formula, case, method, length of the new Cl-Sc bond in the product [Å]
5-fold site on the ScF3(100) surface, "ligand transfer F* + GaCl3 → Cl* + GaFCl2, which hands Cl to a top Sc atom (originally bonded to 5 F), 1.62 nm² cell", r2SCAN+rVV10, 2.66